Calculated properties

rev-vdW-DF2 gives a neutral Pt vacancy (site 3 of 4) in Mg2RuPt9 [P4/mmm] (24-atom cell) a density of states within about 0.4 eV of the Fermi level of 0.972 states/eV per atom.